Computed values

crystal & symmetry & method & remark & energy of mixing ΔE$_{mix}$ (reference states: Hf$_2$TiGeO$_8$ and Zr$_2$TiGeO$_8$, both in space group Pmmm) [meV atom⁻¹] \\
\hline
HfZrTiGeO$_8$ & Pmmm, no. 47 & WC & doubtful: the cell and its end members may not have kept one structure & 0.246 \\